Computed values

compound  space group  system  functional  result
Ca2Cd2As2Te  R-3m  interstitial H  the study of a defect (r²SCAN, against HSE06's band edges)  defect formation energy E_f (EF at midgap, most favorable chemical potentials) 1.72 eV
triclinic Rb5Li4CuMg2Zn3TeS9  P1  P_S defect  the study of a defect (r²SCAN+rVV10, against HSE06's band edges)  defect formation energy E_f (EF at midgap, most favorable chemical potentials) 1.67 eV
trigonal Mg5O4F2  P-3m1  F_O defect  the study of a defect (r²SCAN+rVV10, against HSE06's band edges)  defect formation energy E_f (EF at midgap, most favorable chemical potentials) -0.52 eV
tetragonal BiCuI4  P4122  H_i defect  the study of a defect (r²SCAN, against HSE06's band edges)  defect formation energy E_f (EF at midgap, most favorable chemical potentials) 1.59 eV
orthorhombic Ga4As2O9  Pmc21  N_O defect  the study of a defect (r²SCAN, against HSE06's band edges)  defect formation energy E_f (EF at midgap, most favorable chemical potentials) 2.65 eV
monoclinic Al2Si2O7  C2/c  Cu_i defect  the study of a defect (r²SCAN, against HSE06's band edges)  defect formation energy E_f (EF at midgap, most favorable chemical potentials) 2.42 eV; formation energy of interstitial Cu at mid-gap, referenced to elemental Cu 2.42 eV
cubic Ba2Sb7I  P213  H_i defect  the study of a defect (r²SCAN, against HSE06's band edges)  defect formation energy E_f (EF at midgap, most favorable chemical potentials) 1.55 eV; E_f(H_i⁺, EF = E_VBM) 0.74 eV
w-BN  -  H_i defect  the study of a defect (r²SCAN, against HSE06's band edges)  defect formation energy E_f (EF at midgap, most favorable chemical potentials) 5.42 eV
orthorhombic Mg2TlSn2As5  C222  Ge_Tl defect  the study of a defect (r²SCAN+rVV10, against HSE06's band edges)  defect formation energy E_f (EF at midgap, most favorable chemical potentials) -0.41 eV
tetragonal AgGaTe2  I-42d  H_i defect  the study of a defect (r²SCAN+rVV10, against HSE06's band edges)  defect formation energy E_f (EF at midgap, most favorable chemical potentials) 1.90 eV
orthorhombic Mg3ZnSe4  Pmn21  Li_Mg defect  the study of a defect (r²SCAN+rVV10, against HSE06's band edges, with one trapped carrier's self-interaction removed)  defect formation energy E_f (EF at midgap, most favorable chemical potentials) 0.13 eV
CdSnSbP  Cc  Ag on Cd's site  the study of a defect (r²SCAN+rVV10, against HSE06's band edges)  defect formation energy E_f (EF at midgap, most favorable chemical potentials) 0.67 eV
CuZn2AlS4  Pc  Sb on S's site  the study of a defect (r²SCAN, against HSE06's band edges)  defect formation energy E_f (EF at midgap, most favorable chemical potentials) 1.95 eV
Sr3Te2Br2  R-3m  Rb on Sr's site  the study of a defect (r²SCAN+rVV10, against HSE06's band edges, with one trapped carrier's self-interaction removed)  defect formation energy E_f (EF at midgap, most favorable chemical potentials) 0.40 eV
orthorhombic ScAlTe3  Cmc21  H_i defect  the study of a defect (r²SCAN+rVV10, against HSE06's band edges)  defect formation energy E_f (EF at midgap, most favorable chemical potentials) 1.46 eV
TlDy2InSe4  R-3m  interstitial H  the study of a defect (r²SCAN+rVV10, against HSE06's band edges)  defect formation energy E_f (EF at midgap, most favorable chemical potentials) 1.13 eV; E_f(H_i⁺, EF = E_VBM) 1.98 eV